DFT results

DFT (r2SCAN) gives a two-dimensional structure of TaSSe (uniaxial Δa/a0 = +3% at fixed transverse dimensions, with a the shortest lattice vector) a softest optical mode frequency at q = 0 (negative if unstable) of 155.8 cm^-1. SevenNet-l3i5 (machine-learned potential) gives LuSb2O4Cl [P4/mmm, No. 123] a softest optical mode frequency at q = 0 (negative if unstable) of 64.02 cm^-1.